Within r2SCAN meta-GGA, LiFe2Al in I4/mmm is found to have a bulk modulus B0 of 103 GPa. CuCd2MnS4 in I-42m was studied in r2SCAN meta-GGA, where its bulk modulus B0 equals 64 GPa. Within r²SCAN+rVV10, Sc3Hf4Ge6Te in Pmmn is found to have a bulk modulus B0 of 91 GPa. Ba6Bi4O in P4/mnc was studied in r²SCAN+rVV10, where its bulk modulus B0 equals 29 GPa.